Simulation summary

the Ruddlesden-Popper phase Ba₅Zr₄O₁₃ (stress-free, space group Ccce) was studied in r2SCAN+rVV10 (remark: not checked against measurements; its symmetry isn't settled), where its average Ba bond length equals 2.924 Å, its minimum Ba bond distance d_min equals 2.628 Å, its effective number of nearest neighbors around Ba equals 10.6, its Δr_max(Ba) from the ideal site equals 0.06 Å, its average Zr bond length equals 2.098 Å and its minimum Zr bond distance d_min equals 2.088 Å.